Computed values

- Mg/Ta co-substituted wurtzite AlN with cation-site fractions of 25% Mg and 12.5% Ta, no applied stress, one SQS realization with cell contents Al30Mg12Ta6N48, uniformly poled (one domain): DFT-PBEsol (remark: not checked against measurements) elastic modulus C11 286 GPa, elastic modulus C12 126 GPa, elastic modulus C13 110 GPa, elastic modulus C33 210 GPa, elastic modulus C44 86 GPa
- wurtzite AlN containing 16.7 at.% lutetium relative to total cations, (0001)-oriented film at +1% biaxial strain, single Al40Lu8N48 special quasirandom structure, monodomain: DFT-PBEsol (remark: not checked against measurements) elastic modulus C11 302 GPa, elastic modulus C12 128 GPa, elastic modulus C13 118 GPa, elastic modulus C33 244 GPa, elastic modulus C44 101 GPa
- Pca2₁ Hf0.5Zr0.5O2 with Sc on 12.5% and Ta on 12.5% of the cation sites, 0 GPa, Hf12Zr12Sc4Ta4O64 quasirandom supercell, single configuration, single domain, 1-axis on the long axis, 3-axis on the polarization vector as defined from cubic fluorite: DFT (LDA) (remark: not checked against measurements) elastic modulus C11 404 GPa, elastic modulus C22 399 GPa, elastic modulus C33 381 GPa, elastic modulus C23 133 GPa, elastic modulus C13 123 GPa, elastic modulus C12 162 GPa
- Ca/Hf co-substituted wurtzite GaN with cation-site fractions of 25% Ca and 25% Hf, no applied stress, one SQS realization with cell contents Ga24Ca12Hf12N48, uniformly poled (one domain): r2SCAN+rVV10 (remark: not checked against measurements) elastic modulus C11 216 GPa, elastic modulus C12 126 GPa, elastic modulus C13 111 GPa, elastic modulus C33 159 GPa, elastic modulus C44 64 GPa